| compound | system | method | remark | ΔE_parent−wz with bulk wurtzite (P63mc) as reference [meV per cation] |
|---|---|---|---|---|
| 9-cation-layer free-standing (110) slab of NaCl-type GaN (Fm-3m) | bare | r2SCAN+rVV10 | not checked against measurements | 867.8 |